DFT results

[PET-OMat-S (machine-learned potential)] AgCoP [P4/nmm]: ΔH_f = -0.2 eV per atom
[r²SCAN+D3(BJ)] TiMo3S2Se6 [P3m1]: ΔH_f = -0.9 eV per atom
[MS0] Na₂MgZrSe₄ [P2/m]: ΔH_f = -1.4 eV per atom
[PET-OMAD-S (machine-learned potential)] Ru5Al3 [P-6m2]: ΔH_f = 0.0 eV per atom
[HSE06] Hf₃NbN₄ [Pmm2] (remark: doubtful: it includes the strain energy of another functional's geometry): ΔH_f = -1.3 eV per atom
[mBEEF] Sr₂SnAgN [P4/mmm]: ΔH_f = -0.3 eV per atom
[PBEsol] Sn₂C₃ [I-4m2]: ΔH_f = 1.2 eV per atom
[PET-MAD-S 1.6 (machine-learned potential)] C5Ge2Si3 [Imm2]: ΔH_f = 0.7 eV per atom
[PBEsol] Zn₄SbPN₆ [Cm]: ΔH_f = -0.2 eV per atom
[r²SCAN+D3(BJ)] Mg₂AsSbO₆ [R-3]: ΔH_f = -1.9 eV per atom
[PBEsol] In₃AlN₂As₂ [R3m]: ΔH_f = 0.0 eV per atom
[PBEsol] Zn₆S₃SeTe₂ [P3m1]: ΔH_f = -0.6 eV per atom
[LDA] HfIrPtAu [Pmmm]: ΔH_f = -0.8 eV per atom
[LDA] ceria (CeO2) [Fm-3m]: ΔH_f = -3.8 eV per atom [observed: formation enthalpy = -1088.7 kJ/mol (298 K)]
[PBEsol] K2NiF4-type Rb₂MgF₄ [I4/mmm]: ΔH_f = -3.1 eV per atom
[r2SCAN] Na₂BiInTe₄ [P2/m]: ΔH_f = -0.7 eV per atom